surface reaction CH3NH_ads → CH3_ads + NH_ads over Mo(110) / optB88-vdW//rev-vdW-DF2 (remark: the same calculation in rev-vdW-DF2 missed its lab check) / activation barrier from the adsorbed reactant 1.26 eV
bond scission of adsorbed CH3C(C)C(CH3)CO that gives CH2C(C)C(CH3)CO* and H* on ruthenium (10-15) / rev-vdW-DF2 (remark: this method missed its lab check) / activation barrier from the adsorbed reactant 0.11 eV